DFT results

GGA-PBEsol run on TaP (I4_1md, #109), -2.4% uniaxial strain along [110] finished: E_strain = 12.24 meV atom⁻¹, uniaxial stress σ (positive in tension) = -10.57 GPa
SevenNet-0+D3(BJ) (machine-learned potential) run on In2GaAsSb2 (P3m1), +1.5% biaxial strain in the (0001) plane, other dimensions held finished: E_strain = 3.938 meV atom⁻¹, ⟨σ∥⟩ (tension positive) = 1.322 GPa
MACE-MPA-0+D3(BJ) (machine-learned potential) run on cubic AlAs, +2% biaxial strain in the (111) plane, other dimensions held finished: E_strain = 11.78 meV atom⁻¹, ⟨σ∥⟩ (tension positive) = 3.961 GPa
HSE run on Si6GeCSn4 (C2, #5), +2.4% biaxial strain in the (001) plane finished: E_strain = 10.74 meV atom⁻¹, ⟨σ∥⟩ (tension positive) = 3.107 GPa